vdW-DF-cx gives BrClPd [R3m] (m/n superlattice, m = 1, n = 1) a formation enthalpy of -0.5 eV atom⁻¹.
PET-MAD-S 1.6 (machine-learned potential) predicts that ordered Cd0.75Hg0.25Se0.25S0.25Te0.5 [P3m1] (m/n superlattice, m = 2, n = 2) has a formation enthalpy of -0.5 eV atom⁻¹.
DFT-r2SCAN predicts that a 2D slab of niobium sulfide (NbS2) (remark: doubtful: it includes the strain energy of another functional's geometry) has a formation enthalpy of -1.2 eV atom⁻¹.
DFT-r2SCAN predicts that SrCd2As2 [P-3m1] has a formation enthalpy of -0.8 eV atom⁻¹.
DFT (LDA) gives lanthanum scandium oxide (LaScO3) [P6_3/mmc] (remark: doubtful: it includes the strain energy of another functional's geometry) a formation enthalpy of -3.8 eV atom⁻¹.
PET-MAD-S 1.6 (machine-learned potential) predicts that CdN2Si [P3m1] has a formation enthalpy of -0.2 eV atom⁻¹.
DFT-PBEsol gives barium niobium titanium oxide (Ba2NbTiO6) [P4/mmm] a formation enthalpy of -3.1 eV atom⁻¹.
DFT-r2SCAN gives ScAu3 intermetallic [P6_3/mmc] a formation enthalpy of -0.6 eV atom⁻¹.